Computed values

- Al(CH₃)ClI(ads) → Al(CH₃)Cl(ads) + I(ads) on Al/Cu-terminated η2-CuAl(001) in the b < c < a axis setting: rev-vdW-DF2 Al-I distance in the transition state (breaking bond) 3.29 Å, magnitude of the transition state's imaginary frequency (rigid slab) 35 cm-1, net Bader charge on the adsorbate in the transition state -0.50 e, zero-point correction to the forward barrier -0.01 eV
- hydroxylated α-Al2O3(0001), with 15.3 bridging OH per nm², Ti atom (bonded to 4 O, and to O of the surface) of intact adsorbed Ti(OEt)4, coverage 0.73 per nm²: HSE06 ΔSCF on r2SCAN+rVV10 geometries (remark: not checked against measurements; less sure, as electrons probably drifted into a level that the hole pulls down; less sure for a transition metal in a compound) core-level Ti 2p3/2 binding-energy shift (relative to Ti bonded to 4 O in gaseous Ti(OEt)4) -0.26 eV
- scission of the Si-N bond of SiF₃-NHSi(NH₂)₃ (a Si3N4 model cluster) by OH⁻ in aqueous solution, 3 further explicit waters, etchant at 1 mol/L, associative path: B3LYP-D4/C-PCM (remark: this method missed its lab check; ωB97M-V's Si-N barriers are far below those from measured etch rates) Gibbs energy rise at 25 °C (between the two points that set ωB97M-V's barrier) 61.3 kJ/mol
- near-interface Si vacancy in Si₄O₅N₂/Si(001), 3.4 Å into the Si from interface 1, at a site bonded to 4 Si: DFT-HSE06 (remark: one site in one model; one charge is only metastable; the defect moves or rebonds away from this site; a nearby site is lower; a lower state of another sort isn't counted; not converged with the cell's size; this method missed its lab check; includes rebonding) vertical level above valence band of Si (charge -3 to -2) 1.40 eV, mass-weighted displacement ΔQ between the charge states (-2/-3) 11.1 amu^½ Å
- the product complex of the gas-phase protolysis Ta(CH3O)3(OH)2 + H2O → Ta(CH3O)2(OH)3 + CH3OH, singlet: ωB97X-D3(BJ) entropy at 298 K and 1 bar relative to the separated reactants -154.1 J/(mol K), total Hirshfeld charge on the first reactant's atoms 0.06 e
- Al(N(CH₃)₂)3* + RuF₅* → Al(N(CH₃)₂)3F* + RuF₄* on the Al/Ru-terminated RuAl(110) surface: RPBE//rev-vdW-DF2 (remark: the barrier may be far too high, as the top wasn't joined to the reactant; no saddle, as the path falls straight to the products; further bonds break past the saddle) energy of the proposed path's top above the separately adsorbed reactants 0.36 eV
- Si-N bond breaking by H2O (aqueous, Si3N4 cluster model SiF₃-NHSi(NH₂)₃), 3 further explicit waters, in pure water, associative path: ωB97M-V/SMD//B3LYP-D4 (remark: this method missed its lab check; ωB97M-V's Si-N barriers are far below those from measured etch rates) Gibbs energy barrier at 25 °C (largest rise from the reactants or any minimum reached first) 56.4 kJ/mol, log10 of the Eyring rate per bond in s⁻¹ (25 °C, in pure water) 2.9
- α-quartz GeO2 [P3121], interstitial H next to interstitial H, charge +1, spin 1/2, about C1 symmetry, nucleus: O with 2 Ge at 1.73 to 1.74 Å, 1.74 Å from the atom with the most spin: DFT-HSE06 (remark: this charge is never the stable one) principal ¹⁷O hyperfine value (smallest in size) -106 MHz, principal ¹⁷O hyperfine value (middle in size) -106 MHz, principal ¹⁷O hyperfine value (largest in size) -129 MHz, core-polarization part of the isotropic ¹⁷O hyperfine coupling 3.05 MHz